AsGaLaNi2 [P4/nmm, tetragonal] was studied in r²SCAN, where its average QTAIM charge of La equals 1.53 e, its average QTAIM charge of Ni equals -0.34 e, its average QTAIM charge of Ga equals -0.07 e and its average QTAIM charge of As equals -0.79 e.

CeCsSe3Sn [P2_1/m, monoclinic] was studied in r2SCAN+rVV10, where its cesium electric field gradient (Vzz) equals -6.59 ×10²¹ V/m², its asymmetry parameter of the electric field gradient at Cs equals 0.33, its absolute value of the nuclear quadrupole coupling constant of cesium equals 0.547 MHz, its Cs NQR frequency ν_NQR (highest line) equals 0.116 MHz, its tin electric field gradient (Vzz) equals -11.9 ×10²¹ V/m² and its asymmetry parameter of the electric field gradient at Sn equals 0.15.

Within r²SCAN, FeMn [P4/mmm, tetragonal] is found to have an intraband plasma frequency of 3.82 eV, a Fermi velocity vF (rms) of 4.16 ×10⁵ m/s, a product of resistivity and mean free path of 15.2 ×10⁻¹⁶ Ω m², a lowest Drude plasma frequency of 3.20 eV, a maximum plasma frequency of 4.10 eV and a resistivity–mean free path product along the best axis of 13.5 ×10⁻¹⁶ Ω m².

Within HSE, Cl2IKMn [P2_1/m, monoclinic] is found to have a calculated bandgap energy of 5.07 eV.

C2GaPZr4 [P-6m2, hexagonal] was studied in r²SCAN, where its gallium electric field gradient (Vzz) equals -16.6 ×10²¹ V/m², its asymmetry parameter of the electric field gradient at Ga equals 0.00, its absolute value of the nuclear quadrupole coupling constant of gallium equals 68.6 MHz, its Ga NQR frequency ν_NQR (highest line) equals 34.3 MHz, its carbon electric field gradient (Vzz) equals 0.19 ×10²¹ V/m² and its asymmetry parameter of the electric field gradient at C equals 0.00.

Within r²SCAN, CaPdSi3Sr [Fmmm, orthorhombic] is found to have a strontium 4d density of states at the Fermi energy per eV per strontium atom of 0.31, a calcium 3d density of states at the Fermi energy per eV per calcium atom of 0.27, a palladium 4d density of states at the Fermi energy per eV per palladium atom of 0.21 and a silicon 3p density of states at the Fermi energy per eV per silicon atom of 0.39.

K2Sb2TeSe3 [P1] was studied in r2SCAN+rVV10, where its average QTAIM charge of K equals 0.81 e, its average QTAIM charge of Sb equals 0.85 e, its average QTAIM charge of Te equals -0.69 e and its average QTAIM charge of Se equals -0.88 e.

Within r2SCAN shifted to the HSE06 gap, Aurivillius-phase Bi2O9W2 [Pbcn, orthorhombic] is found to have a real part of the refractive index for E ∥ a at 589 nm of 2.47, a RI at 589 nm (along b) of 2.44 and a refractive index n in the crystallographic c direction at λ = 589 nm of 2.37.